Calculated properties

- tetragonal CuRbO (space group I4/mmm): r2SCAN compliances at 0 K (S11 + S12) 15.4 1/TPa, compliances at 0 K (S13) -4.46 1/TPa, compliances at 0 K (S33) 20.3 1/TPa
- beta-tungsten disilicide: r2SCAN compliances at 0 K (S11 + S12) 2.29 1/TPa, compliances at 0 K (S13) -0.77 1/TPa, compliances at 0 K (S33) 2.79 1/TPa
- nickelphosphide (trinickel phosphide): r2SCAN compliances at 0 K (S11 + S12) 4.10 1/TPa, compliances at 0 K (S13) -2.53 1/TPa, compliances at 0 K (S33) 6.58 1/TPa
- orthorhombic ZnGeN2 (space group Pna21): r2SCAN compliances at 0 K (S11) 3.68 1/TPa, compliances at 0 K (S22) 3.84 1/TPa, compliances at 0 K (S33) 2.96 1/TPa, compliances at 0 K (S12) -1.29 1/TPa, compliances at 0 K (S13) -0.52 1/TPa, compliances at 0 K (S23) -0.66 1/TPa